{"compound": "tetragonal Sr₃LaV₃O₁₀", "space_group": "P4/mmm", "method": "DFT-r2SCAN", "ρ_calc [g/cm3]": 5.71, "decomposition energy ΔE_d (compound minus competing phases) [meV per atom]": 16, "energy of cohesion [eV/atom]": 6.16, "density of states at the Fermi level [per eV per atom]": 0.26}
{"compound": "orthorhombic Rh₅Ge₃", "space_group": "Pbam", "method": "DFT-r2SCAN", "ρ_calc [g/cm3]": 10.71, "decomposition energy ΔE_d (compound minus competing phases) [meV per atom]": 25, "energy of cohesion [eV/atom]": 5.31, "density of states at the Fermi level [per eV per atom]": 0.61, "experimental value": "density 10.6 g/cm³ (orthorhombic, pycnometry)"}
{"compound": "Ti2CH", "space_group": "R-3m", "method": "DFT-r2SCAN", "ρ_calc [g/cm3]": 4.55, "decomposition energy ΔE_d (compound minus competing phases) [meV per atom]": 39, "energy of cohesion [eV/atom]": 5.60, "density of states at the Fermi level [per eV per atom]": 0.56}
{"compound": "BiAsO4", "space_group": "I41/a", "system": "no spin", "method": "DFT-r2SCAN", "ρ_calc [g/cm3]": 7.60, "energy of cohesion [eV/atom]": 4.18, "experimental value": "BiAsO4 (tetrarooseveltite, scheelite type, I41/a): density 7.64 g/cm³ (from X-ray cell)"}
{"compound": "monoclinic NiMnV₄O₁₂", "space_group": "C2", "method": "r2SCAN+U", "ρ_calc [g/cm3]": 3.47, "decomposition energy ΔE_d (compound minus competing phases) [meV per atom]": 1}
{"compound": "cubic Cu₂O", "space_group": "Pn3̄m", "system": "spin-restricted", "method": "r2SCAN+U", "ρ_calc [g/cm3]": 6.21, "experimental value": "Cu2O (Cu2O type, Pn-3m): density 6.1 g/cm³ (293 K, X-ray density)"}
{"compound": "orthorhombic KAu₂Sn", "space_group": "Pnma", "method": "DFT-r2SCAN", "ρ_calc [g/cm3]": 8.87, "decomposition energy ΔE_d (compound minus competing phases) [meV per atom]": 26, "energy of cohesion [eV/atom]": 3.06, "density of states at the Fermi level [per eV per atom]": 0.19}
{"compound": "monoclinic Cu₂ZnSiO₄", "space_group": "Pc", "method": "DFT-r2SCAN", "ρ_calc [g/cm3]": 5.29, "decomposition energy ΔE_d (compound minus competing phases) [meV per atom]": 148, "energy of cohesion [eV/atom]": 4.76}
{"compound": "Rb2ZnSnSe4", "space_group": "Fddd", "method": "DFT-r2SCAN", "ρ_calc [g/cm3]": 4.14, "decomposition energy ΔE_d (compound minus competing phases) [meV per atom]": 23, "energy of cohesion [eV/atom]": 3.04}
{"compound": "tetragonal Ga₂GeSe", "space_group": "I4̄2d", "method": "r2SCAN+rVV10", "ρ_calc [g/cm3]": 5.15, "decomposition energy ΔE_d (compound minus competing phases) [meV per atom]": -2, "energy of cohesion [eV/atom]": 3.54}
{"compound": "hexagonal VAs", "space_group": "P6₃/mmc", "method": "r2SCAN+rVV10", "ρ_calc [g/cm3]": 6.47, "energy of cohesion [eV/atom]": 4.67, "density of states at the Fermi level [per eV per atom]": 0.311, "experimental value": "VAs (Pnma): density 6.28 g/cm³"}
{"compound": "tetragonal NaAcS₂", "space_group": "I4₁/amd", "method": "DFT-r2SCAN", "ρ_calc [g/cm3]": 4.70, "decomposition energy ΔE_d (compound minus competing phases) [meV per atom]": -31, "energy of cohesion [eV/atom]": 4.74}
{"compound": "tetragonal MgIn₂Te₄", "space_group": "I4̄", "method": "r2SCAN+rVV10", "ρ_calc [g/cm3]": 5.15, "decomposition energy ΔE_d (compound minus competing phases) [meV per atom]": -11, "energy of cohesion [eV/atom]": 3.05, "experimental value": "MgIn2Te4 (β-Cu2HgI4 type, I-42m): density 5.39 g/cm³"}
{"compound": "U2Ni21B6", "space_group": "Fm-3m", "method": "DFT-r2SCAN", "ρ_calc [g/cm3]": 10.04, "decomposition energy ΔE_d (compound minus competing phases) [meV per atom]": -23, "energy of cohesion [eV/atom]": 5.33, "density of states at the Fermi level [per eV per atom]": 0.77}
{"compound": "TlYW2O8", "space_group": "C2/c", "method": "DFT-r2SCAN", "ρ_calc [g/cm3]": 8.19, "decomposition energy ΔE_d (compound minus competing phases) [meV per atom]": -38, "energy of cohesion [eV/atom]": 6.33}
{"compound": "Lu24Cu7CoO48", "space_group": "P-1", "method": "r2SCAN+U", "ρ_calc [g/cm3]": 9.30, "decomposition energy ΔE_d (compound minus competing phases) [meV per atom]": 38}
{"compound": "orthorhombic Al₆Zr₂₄N₁₂F", "space_group": "Amm2", "system": "spin-restricted", "method": "DFT-r2SCAN", "ρ_calc [g/cm3]": 6.29, "energy of cohesion [eV/atom]": 6.34, "density of states at the Fermi level [per eV per atom]": 0.414}
{"compound": "hexagonal ScPdSn", "space_group": "P6̄2c", "method": "DFT-r2SCAN", "ρ_calc [g/cm3]": 7.69, "decomposition energy ΔE_d (compound minus competing phases) [meV per atom]": -37, "energy of cohesion [eV/atom]": 4.66, "density of states at the Fermi level [per eV per atom]": 0.33}
{"compound": "monoclinic SrWO₄", "space_group": "P2₁/c", "method": "DFT-r2SCAN", "ρ_calc [g/cm3]": 6.23, "decomposition energy ΔE_d (compound minus competing phases) [meV per atom]": 41, "energy of cohesion [eV/atom]": 6.37, "experimental value": "SrWO4 (scheelite, I41/a): density 6.35 g/cm³ (calculated from X-ray cell)"}
{"compound": "triclinic Sr₁₆Sc₇ZrW₈O₄₈", "space_group": "P1", "method": "r2SCAN+U", "ρ_calc [g/cm3]": 6.44, "decomposition energy ΔE_d (compound minus competing phases) [meV per atom]": 5}
{"compound": "tetragonal LaMn₂Si₂", "space_group": "I4/mmm", "method": "DFT-r2SCAN", "ρ_calc [g/cm3]": 5.47, "decomposition energy ΔE_d (compound minus competing phases) [meV per atom]": -81, "energy of cohesion [eV/atom]": 4.58, "density of states at the Fermi level [per eV per atom]": 0.58}
{"compound": "rhombohedral Li₄Zr₃S₈", "space_group": "R3̄m", "method": "DFT-r2SCAN", "ρ_calc [g/cm3]": 3.02, "decomposition energy ΔE_d (compound minus competing phases) [meV per atom]": 36, "energy of cohesion [eV/atom]": 4.84}
{"compound": "anti-Th3P4-type Gd₄Bi₃", "method": "r2SCAN+rVV10", "ρ_calc [g/cm3]": 9.95, "decomposition energy ΔE_d (compound minus competing phases) [meV per atom]": -21, "energy of cohesion [eV/atom]": 4.56, "density of states at the Fermi level [per eV per atom]": 0.21}
{"compound": "Ag16Zn8MoSi7O32", "space_group": "P1", "method": "DFT-r2SCAN", "ρ_calc [g/cm3]": 5.95, "decomposition energy ΔE_d (compound minus competing phases) [meV per atom]": 64, "energy of cohesion [eV/atom]": 4.46, "density of states at the Fermi level [per eV per atom]": 0.09}